Calculations on As_Se (site 6 of 6) in ordered HfS0.25Se1.5Te0.25 (P3m1) (1 in 24) with rVV10 yield a substitutional energy of 1.78 eV. With rVV10, we obtain for C_N in W2NCl8 (P-1) (1 in 4) a substitutional energy of 1.98 eV. With r2SCAN+SOC, we obtain for Te_Sb in NaMgSb (P4/nmm) (1 in 16) (remark: doubtful: it includes the strain energy of another functional's geometry) a substitutional energy of 0.19 eV. With HSE06 hybrid DFT, we obtain for Cd substituting for Ga (site 2 of 2) in Ga2AlB2P5 (Cm) (1 in 10) a substitutional energy of 1.85 eV. Calculations on Se substituting for B in Sc2TiRh5B2 (P4/mbm) (1 in 8) with MS-B86bl (remark: doubtful: it includes the strain energy of another functional's geometry) yield a substitutional energy of 1.90 eV. With GAM, we obtain for Ga substituting for Zn (site 2 of 2) in CdZn2Te3 (C2221) (1 in 8) (remark: doubtful: it includes the strain energy of another functional's geometry) a substitutional energy of 0.55 eV. With r2SCAN meta-GGA, we obtain for Se_P in Zn3PBrI2 (Pm) (1 in 4) a substitutional energy of 0.81 eV. Calculations on Br substituting for Se (next to 3 Mo) in TiMo3Se6Te2 (Imm2) (1 in 12) with SevenNet-0 (machine-learned potential) (remark: doubtful: it includes the strain energy of another functional's geometry) yield a substitutional energy of 0.65 eV.